Calculated properties

compound; space group; functional; remark; total magnetic moment per atom [μB/atom]
Sb2OSe2; C2/m; r2SCAN+rVV10; -; 0.00
Ra2MnZn2As2O2; I4/mmm; r²SCAN; the magnetic order is undecided; 0.54
lutetium tantalum oxide (LuTa7O19); P-6c2; r2SCANh; -; 0.00
zirconium indium nitride (Zr4InN2); P63/mmc; r²SCAN; -; 0.00
A-site-ordered perovskite SmCu3Fe4O12; -; r²SCAN; 4f moments left out; 0.70
Mg6Ge2Si; Immm; r²SCAN; -; 0.00
hafnium palladium antimonide (Hf2PdSb3); P-4m2; r²SCAN; -; 0.00
Ti3CN2; C2/m; r²SCAN; -; 0.00
lanthanum iridium oxide (La4Ir6O19); I23; r²SCAN; -; 0.07
N-Nb2O5; C2/m; HSE06; -; 0.00
Zr3N4; Pnma; HSE06; -; 0.00
barium manganese oxide (BaMn2O4); Pbcm; r2SCAN+U; -; 0.00